Crystal, Space group, System, Method, Volume per atom [Å3/atom]
NiCo2Ru2Si10, "R3m, no. 160", +3% equibiaxial strain in (0001), DFT (PBEsol), 14